Simulation summary

We ran r2SCAN+rVV10 on the reaction AlCH3(g) → AlCH3* (adsorption of a growth species) on AlN(000-1) covered with H (3/4 of top-layer atoms capped by H, 1.00 nm² supercell) (remark: includes a rearrangement of the surface) and found that its shortest bond from the adsorbed Al to the surface's N is 1.98 Å.